Computed values

crystal; symmetry; system; functional; remark; result
Sr3Pd; Cmcm; Ba substituting for Sr (14-fold site), 1 in 18; optB88-vdW; -; N(E) within ~0.4 eV of E_F 0.671 states/eV per atom
TiFe4Zn; F-43m; Mg substituting for Zn, 1 in 4; optB86b-vdW; doubtful; "N(E) within ~0.4 eV of E_F 0.879 states/eV per atom; electron spin polarization in an energy window around E_F -6.27 %; net spin magnetisation per cell 23.46 μ_B; highest spin moment of any atom 1.733 μ_B"
Ni8PdPtFe2; P4/mmm; neutral vacant Pd site, supercell size: 48 atoms; DFT (r2SCAN); -; "N(E) within ~0.4 eV of E_F 0.785 states/eV per atom; electron spin polarization in an energy window around E_F -60.10 %; net spin magnetisation per cell 50.83 μ_B; highest spin moment of any atom 3.208 μ_B"
YMnPt6; P4/mmm; Fe substituting for Pt (next to 8 Pt and 4 Y), 1 in 24; BEEF-vdW; -; "N(E) within ~0.4 eV of E_F 0.745 states/eV per atom; electron spin polarization in an energy window around E_F 4.91 %; net spin magnetisation per cell 20.7 μ_B; highest spin moment of any atom 3.900 μ_B"
Sc4SbBi3; P2/c; -; r2SCAN+SOC; -; N(E) within ~0.4 eV of E_F 0.199 states/eV per atom
ZrHf5C3N3; P3m1; neutral vacant N site (site 1 of 3), supercell size: 36 atoms; EV93; -; N(E) within ~0.4 eV of E_F 0.234 states/eV per atom
Cu2CoSc3; Cmmm; neutral vacant Sc site (8-fold site), supercell size: 24 atoms; hybrid DFT (HSE06); -; "N(E) within ~0.4 eV of E_F 0.606 states/eV per atom; electron spin polarization in an energy window around E_F -1.77 %; net spin magnetisation per cell 0.896 μ_B; highest spin moment of any atom 1.601 μ_B"
CuAuCa2; P4/mmm; neutral vacant Ca site, supercell size: 32 atoms; hybrid DFT (HSE06); -; N(E) within ~0.4 eV of E_F 0.537 states/eV per atom